Computed values

Q: What does PW91 give for the (110) surface of zinc-blende Si$_{0.5}$Ge$_{0.5}$ (space group No. 216) (3.9 Å layer with hydrogen surface passivation)?
A: The electron affinity is 2.88 eV.

Task: estimate the r²SCAN+rVV10 result for a two-dimensional (2D) nanosheet of 1T-HfS$_2$ (1-layer).
Answer: electron affinity 5.13 eV

Task: estimate the HSE06 result for a neutral Se antisite on the S site ($\mathrm{Se_{S}}$) (site 3 of 3) in a sheet of ordered PtSe$_{0.25}$S$_{1.75}$ (periodic cell with 36 atoms) (remark: doubtful).
Answer: electron affinity 4.45 eV

Task: estimate the LDA result for a two-dimensional (2D) nanosheet of skippenite (Bi$_2$Se$_2$Te) (1-layer).
Answer: electron affinity 5.01 eV

Task: estimate the HSE03 result for a two-dimensional (2D) nanosheet of Sn$_3$Se$_2$S$_2$O$_2$.
Answer: electron affinity 4.45 eV

Task: estimate the PBEsol result for the (110) surface of PbCl2 (space group Fm-3m) (12.2 Å film).
Answer: electron affinity 3.38 eV

Q: What does LDA give for the (0001) surface of β-Sn$_3$N$_4$ (space group No. 176) (6.9 Å slab) (remark: doubtful: the cells may differ in a second way, such as a distortion that only some of them made, so their differences needn't come from the stated change)?
A: The electron affinity is 5.16 eV.

Q: What does HSE06@PBE give for the (11-20) surface of wurtzite SnC (space group P63mc) (8.9 Å film, hydrogen-capped)?
A: The electron affinity is 2.06 eV.

Task: estimate the r2SCAN result for the (11-20) surface of wurtzite AlSb (8.7 Å slab).
Answer: electron affinity 3.73 eV
Measurements on AlSb (zincblende, F-43m) find an electron affinity of 3.65 eV.

Q: What does HSE06@PBE give for a two-dimensional (2D) nanosheet of WSeTe (space group No. 164) (2 monolayers)?
A: The electron affinity is 2.98 eV.

Q: What does PBE give for the (010) surface of In$_5$AlAs$_6$ (space group No. 8) (19.2 Å slab)?
A: The electron affinity is 4.17 eV.

Q: What does r²SCAN+D3(BJ) give for a two-dimensional (2D) nanosheet of ordered GaSe$_{0.5}$S$_{0.5}$ (space group No. 160) (2 monolayers) (remark: doubtful)?
A: The electron affinity is 4.06 eV.

Task: estimate the r²SCAN+D4 result for the (11-20) surface of CuAgLi$_4$Sb$_2$ (space group No. 160) (11.5 Å slab).
Answer: electron affinity 3.13 eV

Task: estimate the PBEsol+D3(BJ) result for the (110) surface of CaSrPBr (space group No. 123) (6.1 Å slab).
Answer: electron affinity 2.67 eV

Task: estimate the PBEsol result for the (101) surface of defect stannite Ga$_2$ZnS$_4$ (4.7 Å slab).
Answer: electron affinity 4.26 eV

Task: estimate the PBE result for the (001) surface of Ga$_2$Ge$_2$O$_7$ (space group No. 15) (9.3 Å slab).
Answer: electron affinity 4.59 eV

Q: What does r²SCAN+D3(BJ) give for the (010) surface of MgCdZnO3 (space group Cm) (5.0 Å film)?
A: The electron affinity is 3.80 eV.

Q: What does LDA give for a (001) film of SrS (about 9 Å thick)?
A: The electron affinity is 2.41 eV.

Task: estimate the PBEsol result for the (11-20) surface of InGaN2 (space group P3m1) (10.1 Å film).
Answer: electron affinity 4.69 eV

Q: What does PBE give for the (111) surface of diamond-cubic Ge (space group Fd-3m) (16.4 Å film, hydrogen-capped)?
A: The electron affinity is 3.82 eV.

Q: What does HSE06+D4 give for the (11-20) surface of Ga2In3As5 (space group R3m) (4.2 Å film)?
A: The electron affinity is 3.39 eV.

Task: estimate the vdW-DF-C09 result for the (11-20) surface of CrAuO$_2$ (space group No. 166) (4.6 Å slab).
Answer: electron affinity 4.40 eV

Task: estimate the r²SCAN+rVV10 result for the (11-20) surface of HCdOCl (space group No. 186) (3.7 Å slab).
Answer: electron affinity 3.84 eV

Task: estimate the PBE+D3(BJ) result for a two-dimensional (2D) nanosheet of ZrS$_2$ (space group No. 164) (1-layer).
Answer: electron affinity 5.29 eV